We ran r2SCAN+U on a MnMoO$_6$Sr$_2$(1 0 0) slab [#87] (outermost layer a half layer of O, subsurface a half layer of O and Sr$_2$MnMoO$_2$) and found that its surface energy σ is 0.9 J m⁻².
We ran r2SCAN+rVV10 on an Ag$_2$CdGeSe$_2$Te$_2$(0 0 1) slab [#5] (outermost layer a half layer of Cd, subsurface Te) and found that its surface energy σ is 0.5 J m⁻².
We ran DFT-r2SCAN on a CeIn$_4$Pd(1 1 2) slab [#63] (outermost layer In, subsurface Pd and CeIn$_2$) and found that its surface energy σ is 0.8 J m⁻².
We ran DFT-r2SCAN on an alpha-ThSi2-type lanthanum digermanide(1 0 3) slab (outermost layer Ge, subsurface LaGe) and found that its surface energy σ is 0.7 J m⁻².